Calculated properties

Pd$_{20}$AgAu$_3$ (I4/mmm) by PET-OMat-S (machine-learned potential) => volume 16 Å³ per atom
In$_2$GaAs$_3$ (C2/m), ε$_{biax}$ = +1% in the (001) plane by DFT (PBEsol) => volume 22 Å³ per atom